Computed values

## Au6CuPdIn2 (P3m1, #156), superlattice, 2/2 stacking
PBEsol results
E_form: -0.03 eV per atom

## NbS2 (R3m)
r2SCAN+D3(BJ) results
theoretical density: 4.528 g/cm³
average nearest-neighbor distance: 2.471 Å
lattice constant a: 3.350 Å
unit-cell parameter c: 35.54 Å
average distance d_avg from Nb to the 6 nearest atoms: 2.472 Å
expt.: NbS2 (phase not stated): density = 4.6 g/cm³

## ZrNbMo2Ge2 (Pmn2_1, #31)
LDA results
remark: doubtful: it includes the strain energy of another functional's geometry
E_form: -0.48 eV per atom

## Cs2MnCdBr6 (P-3m1, #164), superlattice, 1/1 stacking
r²SCAN results
electron band mass: 0.53 m_0